First-principles data

Fe substituting for Si in Hf5Si3 (space group P63/mcm) (5.56% Fe) was studied in GGA-PBEsol, where its N(E) within ~0.4 eV of EF equals 0.569 states/eV per atom, its spin polarisation near the Fermi level equals -1.44 %, its total magnetic moment per cell equals 0.984 μ_B and its highest spin moment of any atom equals 0.881 μ_B.
The point defect Pb_Si (3-fold site) in monoclinic Sc2FeSi2 (space group C2/m) (sublattice concentration 1/12) was studied in r²SCAN, where its N(E) within ~0.4 eV of EF equals 0.617 states/eV per atom.
The point defect Fe_Cu in monoclinic Ru3CuAl6 (space group C2) (sublattice concentration 1/4) was studied in BEEF-vdW, where its N(E) within ~0.4 eV of EF equals 0.340 states/eV per atom.
Within AM05, monoclinic Mg3Y2Lu2Co2 (space group P2/m) is found to have a N(E) within ~0.4 eV of EF of 0.896 states/eV per atom.
Within r²SCAN, monoclinic Sc6BSe5 (space group C2/m) is found to have a N(E) within ~0.4 eV of EF of 0.435 states/eV per atom.
Within LDA, the point defect Y_Nb in trigonal Nb2C (niobium subcarbide) (space group P-3m1) (sublattice concentration 1/18) is found to have a N(E) within ~0.4 eV of EF of 0.589 states/eV per atom.
The point defect V_Al× (next to 4 Al, 4 Cu and 4 Pt) in tetragonal Pt3Cu2Al3 (space group P4mm) (calculated in a cell of 32 atoms) was studied in GGA-PBEsol, where its N(E) within ~0.4 eV of EF equals 0.398 states/eV per atom.
Within GGA-PBEsol, a neutral Nb vacancy in NbWRuCo5 (space group Pmm2) (32-atom cell) is found to have a N(E) within ~0.4 eV of EF of 1.220 states/eV per atom.
Within r²SCAN+SOC, the point defect V_Au× in tetragonal BaInAuGe2 (space group I4mm) (calculated in a cell of 25 atoms) is found to have a N(E) within ~0.4 eV of EF of 0.377 states/eV per atom.
The point defect Si_Al in monoclinic Ni5Al2Ge (space group C2/m) (sublattice concentration 1/8) was studied in HISS, where its N(E) within ~0.4 eV of EF equals 0.362 states/eV per atom.
The point defect P_As (next to 3 As, 2 Mo and 1 V) in monoclinic VMoAs4 (space group Cm) (sublattice concentration 1/24) was studied in HSE, where its N(E) within ~0.4 eV of EF equals 0.309 states/eV per atom.
Within SCAN+rVV10, tetragonal Au2AgAl (space group P4/mmm) is found to have a N(E) within ~0.4 eV of EF of 0.270 states/eV per atom.
Within GGA-PBEsol, the point defect Lu_Sc in tetragonal LaScP (space group I4/mmm) (sublattice concentration 1/10) is found to have a N(E) within ~0.4 eV of EF of 1.199 states/eV per atom.
The point defect Mg_Zn (8-fold site) in cubic Ru9Zn7Sb8 (space group Fm-3m) (sublattice concentration 1/7) was studied in HSE, where its N(E) within ~0.4 eV of EF equals 0.538 states/eV per atom.
Within optPBE-vdW, the point defect Ga_Al in tetragonal WZnAl2 (space group I4/mmm) (sublattice concentration 1/18) is found to have a N(E) within ~0.4 eV of EF of 0.109 states/eV per atom.
MgY3N (space group Pm-3m) was studied in HSE, where its N(E) within ~0.4 eV of EF equals 0.683 states/eV per atom.
Within HSE12s, the point defect Pd_Pt (site 2 of 2) in monoclinic La3IrPt2 (space group C2/m) (sublattice concentration 1/12) is found to have a N(E) within ~0.4 eV of EF of 0.504 states/eV per atom.
hexagonal TiTaGe (space group P-62m) was studied in GGA-PBEsol, where its N(E) within ~0.4 eV of EF equals 0.775 states/eV per atom.
Within GGA-PBEsol, the point defect V_Sn× in triclinic SnGe5C2 (space group P1) (calculated in a cell of 32 atoms) is found to have a N(E) within ~0.4 eV of EF of 0.197 states/eV per atom.
The point defect Na_Ge in orthorhombic Cu2GeS3 (copper germanium sulfide) (space group Imm2) (sublattice concentration 1/5) was studied in HSE, where its N(E) within ~0.4 eV of EF equals 0.294 states/eV per atom.
Within r²SCAN, the point defect Bi_S in a sheet of TaS2 (tantalum(IV) sulfide) (sublattice concentration 1/24) is found to have a N(E) within ~0.4 eV of EF of 0.320 states/eV per atom.
The point defect Zn_La× in cubic La2ZnGe (space group Fm-3m) (calculated in a cell of 32 atoms) was studied in vdW-DF2 (remark: doubtful: the average over energy may be far from the value at the Fermi level itself, and can even change the other way), where its N(E) within ~0.4 eV of EF equals 0.776 states/eV per atom.
Within HSE12s, tetragonal ScPd5Te (space group P4/mmm) is found to have a N(E) within ~0.4 eV of EF of 0.237 states/eV per atom.
A neutral Rh vacancy in Y2RhPt5 (space group Pbam) (32-atom cell) was studied in GGA-PBEsol, where its N(E) within ~0.4 eV of EF equals 0.724 states/eV per atom.